Calculated properties

Compound	Space group	Method	Remark	Formation energy referenced to the I4/mcm phases of BaZrO3 and CaZrO3 [meV atom⁻¹]
BaCaO6Zr2	No. 121	rigid-ion Morse (force field)	doubtful	21.75
BaCa3Zr4O12	P-42m	PBEsol	doubtful: the cell and its end members may not have kept one structure	14.25